Calculations on monoclinic GaAsO4·H2O in C2/c with r2SCAN yield a m*_DOS (electrons) of 0.42 m_0, an effective density of states in the conduction band at room temperature of 6.8e+18 cm⁻³, an E_CB2 − E_CB1 of 2.23 eV, a hole effective mass of 2.4 m_0, a m*_DOS,h of 2.2 m_0 and a N_V (300 K) of 8.3e+19 cm⁻³.
With r2SCAN, we obtain for Rb2Be3Se4 in Ibam a m*_DOS (electrons) of 0.47 m_0, an effective density of states in the conduction band at room temperature of 8e+18 cm⁻³, an E_CB2 − E_CB1 of 0.52 eV, a hole effective mass of 1.6 m_0, a m*_DOS,h of 2.8 m_0 and a N_V (300 K) of 1.2e+20 cm⁻³.
With r2SCAN, we obtain for orthorhombic Ca4MgN6Si2 in Fddd a m*_DOS (electrons) of 0.53 m_0, an effective density of states in the conduction band at room temperature of 9.6e+18 cm⁻³, an E_CB2 − E_CB1 of 0.00 eV, a hole effective mass of 1.6 m_0, a m*_DOS,h of 4.3 m_0 and a N_V (300 K) of 2.2e+20 cm⁻³.
Calculations on rhombohedral Bi3K3O8Sn in R-3m with r2SCAN yield a m*_DOS (electrons) of 0.66 m_0, an effective density of states in the conduction band at room temperature of 1.4e+19 cm⁻³, an E_CB2 − E_CB1 of 1.10 eV, a hole effective mass of 2.1 m_0, a m*_DOS,h of 4.7 m_0 and a N_V (300 K) of 2.5e+20 cm⁻³.
Calculations on tetragonal Cl3NpO in P42/mnm with r2SCAN+rVV10 yield a m*_DOS (electrons) of 15 m_0, an effective density of states in the conduction band at room temperature of 1.5e+21 cm⁻³, a separation between the lowest conduction band and the next one of the same spin of 0.00 eV, a m*_DOS,h of 22 m_0, a N_V (300 K) of 2.5e+21 cm⁻³ and an energy separation to the next valence band of the same spin of 0.00 eV.
With r2SCAN+rVV10, we obtain for tetragonal MnPo4SnTl2 in I-42m a m*_DOS (electrons) of 0.44 m_0, an effective density of states in the conduction band at room temperature of 7.2e+18 cm⁻³, a separation between the lowest conduction band and the next one of the same spin of 0.15 eV, a hole effective mass of 0.50 m_0, a m*_DOS,h of 0.60 m_0 and a N_V (300 K) of 1.2e+19 cm⁻³.
With r2SCAN, we obtain for monoclinic LuNaO8Se2 in C2/m a m*_DOS (electrons) of 0.58 m_0, an effective density of states in the conduction band at room temperature of 1.1e+19 cm⁻³, an E_CB2 − E_CB1 of 1.32 eV, a hole effective mass of 5.6 m_0, a m*_DOS,h of 10 m_0 and a N_V (300 K) of 8.4e+20 cm⁻³.
With r2SCAN+U+rVV10, we obtain for RbCdMnCl5 in C2/c a m*_DOS (electrons) of 0.58 m_0, an effective density of states in the conduction band at room temperature of 1.1e+19 cm⁻³, a separation between the lowest conduction band and the next one of the same spin of 0.48 eV, a hole effective mass of 3.6 m_0, a m*_DOS,h of 4.1 m_0 and a N_V (300 K) of 2.1e+20 cm⁻³.